First-principles data

crystal  space group  system  method  result
CoHfB$_3$  #63  -  PET-OMat-S (machine-learned potential)  atomic volume 9 Å^3/atom
HgCdC$_2$N$_4$  #166  periodic 1/1 multilayer  r²SCAN  CBM effective mass 0.65 m₀
ZnSiSb$_2$  #122  -  HSE  hole conductivity effective mass (directional harmonic mean) 0.148 m₀
SrCuP  P-6m2  -  RPA@r2SCAN  enthalpy of formation -0.9 eV atom⁻¹